Computed values

r2SCAN+rVV10 predicts that Sr3Zn4Sn4 in Immm has an elongation of the equilibrium shape of 1.07, a flatness of the equilibrium shape of 1.015, a share of the equilibrium shape on its main form of face of 34 %, a mean surface energy of the equilibrium shape of 0.83 J/m², a formation energy of a 5 nm particle of -0.345 eV per atom and a sphericity of the equilibrium shape of 0.96.
r2SCAN+rVV10 gives orthorhombic Sc3GeTe2 in Fddd, No. 70 an elongation of the equilibrium shape of 1.01, a flatness of the equilibrium shape of 1.01, a share of the equilibrium shape on its main form of face of 66 %, a mean surface energy of the equilibrium shape of 0.729 J/m², a formation energy of a 5 nm particle of -1.123 eV per atom and a sphericity of the equilibrium shape of 0.81.
r2SCAN gives orthorhombic Zr3MgO in Cmcm, No. 63 an elongation of the equilibrium shape of 1.05, a flatness of the equilibrium shape of 1, a share of the equilibrium shape on its main form of face of 24 %, a mean surface energy of the equilibrium shape of 1.621 J/m², a formation energy of a 5 nm particle of -0.896 eV per atom and a sphericity of the equilibrium shape of 0.95.
r2SCAN+rVV10 predicts that NiAs-type ScTe has an elongation of the equilibrium shape of 1.15, a flatness of the equilibrium shape of 1, a share of the equilibrium shape on its main form of face of 45 %, a mean surface energy of the equilibrium shape of 0.85 J/m², a formation energy of a 5 nm particle of -1.181 eV per atom and a sphericity of the equilibrium shape of 0.93.
r2SCAN gives orthorhombic Zr6ON2 in Pnnm, No. 58 an elongation of the equilibrium shape of 1.12, a flatness of the equilibrium shape of 1.042, a share of the equilibrium shape on its main form of face of 25 %, a mean surface energy of the equilibrium shape of 1.91 J/m², a formation energy of a 5 nm particle of -1.306 eV per atom and a sphericity of the equilibrium shape of 0.96.
r2SCAN gives hexagonal ZrSc in P-6m2, No. 187 an elongation of the equilibrium shape of 1.05, a flatness of the equilibrium shape of 1, a mean surface energy of the equilibrium shape of 1.48 J/m², a formation energy of a 5 nm particle of 0.301 eV per atom and a sphericity of the equilibrium shape of 0.97.
r2SCAN gives ThAu2 in P6/mmm an elongation of the equilibrium shape of 1, a flatness of the equilibrium shape of 1.342, a share of the equilibrium shape on its main form of face of 48 %, a mean surface energy of the equilibrium shape of 1.23 J/m², a formation energy of a 5 nm particle of -0.556 eV per atom and a sphericity of the equilibrium shape of 0.94.
r2SCAN gives B2 IrY in Pm-3m, No. 221 an elongation of the equilibrium shape of 1, a flatness of the equilibrium shape of 1, a mean surface energy of the equilibrium shape of 1.60 J/m², a formation energy of a 5 nm particle of -0.613 eV per atom and a sphericity of the equilibrium shape of 0.96.
r2SCAN predicts that tetragonal TiScP in P4/nmm, No. 129 has an elongation of the equilibrium shape of 1, a flatness of the equilibrium shape of 1.19, a share of the equilibrium shape on its main form of face of 43 %, a mean surface energy of the equilibrium shape of 1.58 J/m², a formation energy of a 5 nm particle of -1.031 eV per atom and a sphericity of the equilibrium shape of 0.92.
r2SCAN+rVV10 predicts that tetragonal ZnSiSb2 in I-42d, No. 122 (remark: with most of the surface rearranged) has an elongation of the equilibrium shape of 1.01, a flatness of the equilibrium shape of 1, a share of the equilibrium shape on its main form of face of 48 %, a mean surface energy of the equilibrium shape of 0.734 J/m², a formation energy of a 5 nm particle of 0.155 eV per atom and a sphericity of the equilibrium shape of 0.95.
r2SCAN predicts that tetragonal Ga4Co5Mn in P4/mmm, No. 123 has an elongation of the equilibrium shape of 1.01, a flatness of the equilibrium shape of 1, a mean surface energy of the equilibrium shape of 1.79 J/m² and a formation energy of a 5 nm particle of -0.023 eV per atom.
r2SCAN predicts that orthorhombic Sn2IrLi in Cmcm, No. 63 has an elongation of the equilibrium shape of 1.05, a flatness of the equilibrium shape of 1.46, a share of the equilibrium shape on its main form of face of 27.1 %, a mean surface energy of the equilibrium shape of 0.83 J/m², a formation energy of a 5 nm particle of -0.210 eV per atom and a sphericity of the equilibrium shape of 0.92.